First-principles data

We ran r2SCAN on r2SCAN+rVV10 geometries on a surface Ga atom (bonded to 4 O; 0.3 Å below the adsorbate-free surface's top heavy atom) beside intact adsorbed hexafluoroacetylacetone (enol) on bare β-Ga2O3(010) (coverage 0.73 per nm²) (remark: the surface is metastable, as it has a lower form; at best metastable, as a reacted form is lower; a bond of the surface opens) and found that its ground-state QTAIM charge of Ga is 1.85 e and its Bader atomic charge q(Ga) in the core-hole final state, hole charge counted is 2.20 e.

We ran r2SCAN on r2SCAN+rVV10 geometries on a surface Ga atom (bonded to 3 N, and to C of the adsorbate; 0.1 Å above the adsorbate-free surface's top heavy atom) beside reacted AlMe2(OiPr) (split into C4H10AlO (on Ga and N) and CH3 (on Ga)) on bare GaN(10-10) (coverage 1.01 per nm²) (remark: other products may be lower) and found that its ground-state QTAIM charge of Ga is 1.50 e and its Bader atomic charge q(Ga) in the core-hole final state, hole charge counted is 1.80 e.